Calculated properties

* As2Mg2O8Ra in R-3: r²SCAN shifted to the HSE06 gap refractive index in the long-wavelength limit 1.72, electronic contribution to the dielectric constant 2.95, RI at 589 nm 1.74, birefringence Δn at long wavelengths 0.009, 589 nm birefringence 0.009, reciprocal dispersive power 59
* LiGaAs2O7 in C2: r²SCAN shifted to the HSE06 gap refractive index in the long-wavelength limit 1.77, electronic contribution to the dielectric constant 3.13, RI at 589 nm 1.79, birefringence Δn at long wavelengths 0.046, 589 nm birefringence 0.047, reciprocal dispersive power 51
* BrCeClH in P-6m2: r²SCAN+rVV10 shifted to the HSE06 gap refractive index in the long-wavelength limit 1.85, electronic contribution to the dielectric constant 3.41, RI at 589 nm 1.87, birefringence Δn at long wavelengths 0.097, 589 nm birefringence 0.108, reciprocal dispersive power 45
* barium yttrium oxide (BaY2O4) in Fd-3m: r²SCAN shifted to the HSE06 gap refractive index in the long-wavelength limit 1.87, electronic contribution to the dielectric constant 3.50, RI at 589 nm 1.90, reciprocal dispersive power 38, direct absorption edge (α = 1 μm⁻¹) 5.41 eV, calculated absorption onset relative to the band gap 0.60 eV